Calculated properties

zirconium(III) nitride [Fm-3m, cubic], V substituting for Zr at the cation-centred (111) coherent twin boundary / r²SCAN / magnetic moment of V at the site nearest the fault plane 1.36 μB / m_V away from the fault (bulk-like site) 2.01 μB
AlTi2C [P63/mmc, hexagonal], interstitial vanadium atom / r²SCAN / V magnetic moment 2.06 μB / relaxation volume ΔV_rel 11.7 Å^3 / shortest vanadium-aluminum distance 2.39 Å / shortest vanadium-titanium distance 2.61 Å